{"compound": "oxygen vacancy with 2 incorporated hydrogen atoms near the interface of amorphous Al2O3 on amorphous In3GaZn2O8", "system": "6.7 Å into the amorphous In3GaZn2O8 from interface 2", "method": "r²SCAN", "remark": "one site in one model; the defect moves or rebonds away from this site; a lower structure may be missing; the passivant doesn't stay bonded at the defect; an unsure charge correction; not checked against measurements", "E_bind (>0 if bound) with respect to 2 separate H_i at 5.3 Å inside a-In3GaZn2O8, EF at the a-In3GaZn2O8 valence-band maximum [eV]": -1.82, "binding energy relative to 2 separated H interstitials 5.3 Å deep in amorphous In3GaZn2O8 (positive for binding), with the Fermi level at the a-In3GaZn2O8 midgap [eV]": -1.82, "H binding energy, positive when bound, referenced to 2 separate H_i 5.3 Å into a-In3GaZn2O8, EF at the CBM of a-In3GaZn2O8 [eV]": -1.82}